Ru2Te3Se in P21, (100) surface | r2SCAN meta-GGA | γ_surf: 0.90 J/m²
rhombohedral Hf2BeC2 in R3m, (0001)-oriented surface | r2SCAN meta-GGA | γ_surf: 2.43 J/m²
KNi2CoO6 in C2/c, (001) surface, no spin | r2SCAN+U (remark: may be polar) | γ_surf: 1.06 J/m²
tetragonal La3Ti4Si2N11 in P4bm, (111)-oriented surface | r2SCAN meta-GGA (remark: may be polar) | γ_surf: 1.59 J/m²